DFT results

DD-r2SCANH+SOC gives Ba1 H5 La1 (space group #15) a theoretical energy band gap of 3.40 eV. PET-MAD-S 1.6 (machine-learned potential) predicts that Al1 In2 N3 (space group #164) (ε$_{biax}$ = +2.4% in the (0001) plane, all other strains zero) has an energy relative to the unstrained structure of 19.89 meV per atom and a direction-averaged in-plane stress σ$_{ip}$ (positive for tension) of 11.27 GPa.